DFT results

GGA-PBEsol predicts that tungsten bronze K2LaNb5O15 (-3.6% biaxial strain in (001), no Poisson relaxation) has a lowest Γ-point phonon frequency excluding acoustic modes (imaginary reported as negative) of -197.5 cm^-1, an average ε∞ of 5.989, an isotropically averaged refractive index n(λ → ∞) of 2.447 and a signed birefringence (nε − nω) of 0.094.

PET-OMAD-S (machine-learned potential) gives YTiZrIr2 (I-4m2, tetragonal) a lowest Γ-point phonon frequency excluding acoustic modes (imaginary reported as negative) of 79.60 cm^-1.